According to DFT-HSE06, CrPO2 (P2/c) has a maximum absolute local magnetic moment on Cr (atomic-sphere integration) of 2.42 μ_B.